Computed values

1. TaIr6Ga intermetallic (Fm-3m), partner: Cu(001): r2SCAN+rVV10 r2SCAN+rVV10 work of adhesion Wad with Cu(001) 3.58 J/m2